DFT results

## Hf6MnP2 (space group P-62m)
DFT (r2SCAN) results
net magnetic moment μ: 0.21 μ_B/atom

## FePt2 (space group P-62m)
hybrid DFT (HSE06) results
net magnetic moment μ: 1.39 μ_B/atom

## Ni3Pt (space group P6_3/mmc)
DFT-PBEsol results
net magnetic moment μ: 0.60 μ_B/atom
experimental value: Ni0.75Pt0.25 (alloy): saturation moment per atom = 0.44 μB

## (1 1 0)-oriented arsenopyrite-type FeAsTe surface, film 8.2 angstroms in thickness
WC results
net magnetic moment μ: 0.59 μ_B/atom

## (1 1 0)-oriented NbCr surface (space group Pm-3m), film 4.3 angstroms in thickness
DFT (r2SCAN) results
net magnetic moment μ: 1.01 μ_B/atom

## (0 0 1)-oriented ZnVO3 surface (space group Pnma), film 10.1 angstroms in thickness
DFT-PBEsol results
net magnetic moment μ: 0.20 μ_B/atom

## Ce2Ni2Sn (space group Immm), (001) surface, 7.7 Å film
PBEsol+SOC results
net magnetic moment μ: 0.25 μ_B/atom

## EuAu2Ge2 (space group I4/mmm)
DFT-PBEsol results
net magnetic moment μ: 1.37 μ_B/atom

## (1 0 0)-oriented Ca2CuFeO3S surface (space group P4/nmm), film 9.4 angstroms in thickness
HISS results
remark: doubtful: the run may have ended in a false, metastable or unconverged electronic or spin state
net magnetic moment μ: 0.54 μ_B/atom

## RbCo2Se2 (space group I4/mmm), (101) surface, 11.0 Å film
hybrid DFT (HSE06) results
net magnetic moment μ: 1.00 μ_B/atom

## HfZrV2Se8 (space group C2/m), 2D sheet, N = 2 layers
rVV10 results
net magnetic moment μ: 0.18 μ_B/atom

## Mn4Cr3Ru (space group Pmmm)
DFT (r2SCAN) results
remark: doubtful
net magnetic moment μ: 0.71 μ_B/atom